DFT results

aqueous-phase B–N bond cleavage of B(NH2)2–NHB(NH2)2 by the HF2⁻ anion (cluster model of boron nitride) (3 added explicit waters, c(etchant) = 1 mol/L, along the associative path) was studied in ωB97M-V/C-PCM//B3LYP-D4 (remark: this method missed its lab check; the change with temperature is unreliable), where its log10 of the Eyring rate per bond in s⁻¹ (80 °C, 1 mol/L of etchant) equals -0.4.
Within r²SCAN-D4/SMD//B3LYP-D4, the cleavage by aqueous HCl of the Zr–N bond in a Zr(OH)3-NH2 cluster modeling the oxidized surface of zirconium nitride (reactants plus 3 explicit H2O, preformed etchant complex conc. 1 M, incoming group attaches to the metal first) (remark: this method missed its lab check; the metal has fewer neighbors than in many solids, so may react far more easily than its film; the metal may hold too few waters; ωB97M-V's barriers on metals are below measured ones) is found to have a log10 of the Eyring rate per bond in s⁻¹ (25 °C, 1 mol/L of preassociated etchant) of 4.0.
the GeH(OH)2-SiH3 + OH⁻ + N(CH3)4⁺ reaction (aqueous, Ge-Si cleavage, SiGe cluster model) (associative reaction path, 1 M etchant as a preformed complex, 3 added explicit waters) was studied in ωB97M-V/C-PCM//B3LYP-D4 (remark: this method missed its lab check; the change with temperature is unreliable; ωB97M-V's barriers for Ge and SiGe are far above those from measured etch rates), where its log10 of the Eyring rate per bond in s⁻¹ (80 °C, 1 mol/L of preassociated etchant) equals 2.7.
the reaction of the SiGe oxide model cluster GeF3-OSiH3 with HF and H3O⁺ in water that breaks the Ge–O bond (associative reaction path, 1 M etchant as a preformed complex, 3 added explicit waters) was studied in LC-ωPBE-D3(BJ)/SMD//B3LYP-D4 (remark: this method missed its lab check; the change with temperature is unreliable; the vibrations don't confirm a saddle), where its log10 of the Eyring rate per bond in s⁻¹ (80 °C, 1 mol/L of preassociated etchant) equals 6.3.